DFT results

Within HSE06, NaCsS in P-6m2 is found to have a CBM effective mass of 0.32 m_0.